Calculated properties

HgIn4Te3 in Cmmm | DFT (LDA) (remark: doubtful: it includes the strain energy of another functional's geometry) | E − E(P2/c ordering): 6.764 meV per atom